CH₃O* dissociation to HCHO* + H* at the (211) surface of rhodium
functional: RPBE//rev-vdW-DF2
remark: not checked against measurements
reaction energy E_rxn, non-interacting separate adsorbates: 0.00 eV

otherwise adsorbate-free Si(001) 2×1 surface with one P atom in the subsurface directly under the adsorption site, reaction H* + H* → H2(g) (recombinative desorption) at the two atoms of one dimer (Si-H and Si-H), 2.36 nm² supercell
functional: RPBE//r2SCAN+rVV10
remark: not checked against measurements
reaction energy with products at infinite separation: 1.69 eV
energy of reaction to the adsorbed products (desorption not included): 1.73 eV
product desorption energy: -0.04 eV